Calculated properties

- Mo self-diffusion along the Σ3 (110) twist grain boundary in bcc Mo: r2SCAN meta-GGA (remark: this method missed its lab check) E$_f$(V_Mo) 2.70 eV, Mo self-interstitial atom formation energy 6.54 eV